Calculated properties

Task: estimate the DFT (r2SCAN) result for SrCa3Al8 intermetallic (space group R3m, rhombohedral).
Answer: unscreened plasma energy of free electrons 5.66 eV, least unscreened plasma energy over polarisations 5.60 eV, lowest plasmon 13.00 eV, plasmonic quality −ε1/ε2 at 633 nm 0.44, sunlight absorbed by an opaque piece 34 % and daylight through a 10 nm film 29 %

Q: What does DFT (r2SCAN) give for LaMg2In3 intermetallic (space group P6_3/mmc, hexagonal)?
A: The interband ε2 (3 eV) is 12 and the interband ε2 (5 eV) is 4.0.

Q: What does r2SCAN+U give for Cu2NbV3(PO4)6 (space group P1, triclinic)?
A: The formation energy is -2.4 eV per atom.

Q: What does r2SCAN+rVV10 give for Cs3TaS4 (cesium tantalum sulfide) (space group Pnma, orthorhombic)?
A: The shear modulus is 6.8 GPa, the Young's modulus is 18.3 GPa, the Poisson ratio is 0.34, the density is 4.16 g/cm³, the hydrostatic bulk modulus is 18.8 GPa and the universal anisotropy index is 0.26.

Q: What does r2SCAN+rVV10 shifted to the HSE06 gap give for PbNpBr6 (lead neptunium bromide) (space group R-3, rhombohedral)?
A: The calculated onset above band gap is 0.17 eV, the onset of direct absorption at 10 per μm is 3.54 eV, the direct absorption at 589 nm is 0.00 per μm and the efficiency of an ideal solar cell 0.5 μm thick by direct absorption is 7.9 %.

Task: estimate the DFT (r2SCAN) result for AuSn3P2 (gold tin phosphide) (space group I4/mmm, tetragonal).
Answer: mean Bader basin volume (Au) 25.1 Å³, mean Bader basin volume (Sn) 19.9 Å³ and mean Bader basin volume (P) 23.4 Å³

Q: What does r2SCAN+SOC give for Sr4Cu2O7 (strontium copper oxide) (space group P2_1/c, monoclinic)?
A: The r2SCAN gap with the coupling is 1.08 eV.

Task: estimate the r2SCAN+rVV10 result for antiperovskite La3AlN (space group Pm-3m, cubic).
Answer: absorption of a small sphere in water (400 to 700 nm) 23 μm²/μm³ and absorption of a small sphere in water (700 to 1350 nm) 3.8 μm²/μm³